Compound; Space group; Method; Lowest zone-center optical phonon frequency (negative if imaginary) [cm^-1]
OsSnSe; Pmn21; GGA-PBEsol; 83.70